Computed values

Compound & System & Theory & Remark & Result \\
\hline
a free-standing (110) film of 6 cation layers cut from tetragonal (P42/nmc) Hf0.5Zr0.5O2 & indexed on a 3.6 × 3.6 × 5.2 Å cell, Hf and Zr in alternate planes, with 1 HCl taken up on each face per 26 Å² cell & r²SCAN+rVV10 & not checked against measurements; it may have no barrier to the lower form; only metastable & average bond length d$_{avg}$ in cation layer 1 from the surface (mean of both sides of the slab) 2.147 Å; average bond length d$_{avg}$ in cation layer 2 from the surface (mean of both sides of the slab) 2.123 Å; average bond length d$_{avg}$ in cation layer 3 from the surface (mean of both sides of the slab) 2.151 Å \\
vacuum-separated HfO$_{2}$ (111) slab containing 2 cation layers and constructed from the monoclinic structure (space group P21/c) & adsorbate-free & r²SCAN+rVV10 & not checked against measurements & average bond length d$_{avg}$ in cation layer 1 from the surface (mean of both sides of the slab) 2.098 Å \\
vacuum-separated ZrO$_{2}$ ($\bar{1}$11) slab containing 5 cation layers and constructed from the monoclinic structure (space group P21/c) & 2 O replaced by 2 F apiece on each surface per 44 Å² cell & r²SCAN+rVV10 & not checked against measurements & mean metal–ligand bond distance ⟨d⟩ in metal layer 1 numbered from the termination with the higher vacuum level 2.094 Å; mean metal–ligand bond distance ⟨d⟩ in metal layer 2 numbered from the termination with the higher vacuum level 2.139 Å; mean metal–ligand bond distance ⟨d⟩ in metal layer 3 numbered from the termination with the higher vacuum level 2.142 Å; mean metal–ligand bond distance ⟨d⟩ in metal layer 4 numbered from the termination with the higher vacuum level 2.145 Å; mean metal–ligand bond distance ⟨d⟩ in metal layer 5 numbered from the termination with the higher vacuum level 2.127 Å \\